FeIr4Zn2Ge (space group P4/mmm, #123); r2SCAN; real dielectric function ε_1(633 nm): 6.9; ε″(633 nm): 22
BiMg2IrO8 (space group Cmmm); r2SCAN; real dielectric function ε_1(633 nm): 6.7; ε″(633 nm): 13
Dy2Ti3Si4 (space group P41212, #92); r2SCAN; real dielectric function ε_1(633 nm): 4.9; ε″(633 nm): 17
ThPd2Si2 (space group I4/mmm, #139); r2SCAN; real dielectric function ε_1(633 nm): 2.3; ε″(633 nm): 17
YNb2Ir2 (space group I4/mmm); r2SCAN; real dielectric function ε_1(633 nm): 7.7; ε″(633 nm): 18
ZrNi6Al (space group P4/mmm, #123); r2SCAN; real dielectric function ε_1(633 nm): -7.6; ε″(633 nm): 36
SrAg8In3 (space group R3m); r2SCAN; real dielectric function ε_1(633 nm): -18; ε″(633 nm): 18
Nb4RuPt3 (space group Pmmm); r2SCAN; real dielectric function ε_1(633 nm): 0.80; ε″(633 nm): 30
Gd4BC2Br3 (space group P21/m); r2SCAN; real dielectric function ε_1(633 nm): 6.3; ε″(633 nm): 4.5
SrLa3Ir8 (space group R3m, #160); r2SCAN; real dielectric function ε_1(633 nm): -13; ε″(633 nm): 35
RhBi (space group Pnma, #62); r2SCAN; real dielectric function ε_1(633 nm): 1.4; ε″(633 nm): 20
Ta3Mo2Mn (space group Cmmm); r2SCAN; real dielectric function ε_1(633 nm): 3.0; ε″(633 nm): 22
HfZrFeNi (space group F-43m); r2SCAN; real dielectric function ε_1(633 nm): 3.0; ε″(633 nm): 18
La2Mg4PdAg (space group Amm2); r2SCAN; real dielectric function ε_1(633 nm): -11; ε″(633 nm): 21
TaRu2Rh (space group P4/mmm); r2SCAN; real dielectric function ε_1(633 nm): 3.5; ε″(633 nm): 26
Pd8InGe2 (space group Immm, #71); r2SCAN; real dielectric function ε_1(633 nm): -8.6; ε″(633 nm): 21
Nd5Sb3 (space group P63/mcm, #193); r2SCAN+rVV10; real dielectric function ε_1(633 nm): 4.3; ε″(633 nm): 12
TaFeIrZn (space group F-43m, #216); r2SCAN; real dielectric function ε_1(633 nm): 8.1; ε″(633 nm): 17
beta-Sr2GeN2; r2SCAN; real dielectric function ε_1(633 nm): 6.7; ε″(633 nm): 1.9
Tb2Cu2In (space group P4/mbm); r2SCAN; real dielectric function ε_1(633 nm): -2.1; ε″(633 nm): 15
Li5Mg7 (space group C2/m); r2SCAN; real dielectric function ε_1(633 nm): -23; ε″(633 nm): 24
ordered Hf0.5Zr4.5Al (space group P4/mmm, #123); r2SCAN; real dielectric function ε_1(633 nm): -4.7; ε″(633 nm): 23
Ba2Ag12Al5 (space group R-3m, #166); r2SCAN; real dielectric function ε_1(633 nm): -11; ε″(633 nm): 14
Ru2Rh5Pt2 (space group P-1, #2); r2SCAN; real dielectric function ε_1(633 nm): -36; ε″(633 nm): 35